Calculated properties

formula & symmetry & system & functional & remark & ΔE$_f$ [eV atom⁻¹] & measured \\
\hline
In$_4$Al$_2$PNSb$_4$ & P$\bar{4}$m2 & 2/2 superlattice & DFT (PBEsol) & - & 0.03 & - \\
W2N & R-3m & - & DFT (PBEsol) & - & -0.23 & W2N (Fm-3m): formation enthalpy -17 kcal/mol (298 K) \\
ordered Zr$_{0.5}$Ti$_{0.5}$Si$_{0.5}$Ge$_{0.5}$ & Pm & 1/1 superlattice & AM05 & doubtful: it includes the strain energy of another functional's geometry & -0.85 & - \\
ordered Mg$_{0.25}$Zn$_{0.25}$Cd$_{0.5}$Te & Pmm2 & 1/1 superlattice & DFT (PBEsol) & - & -0.49 & - \\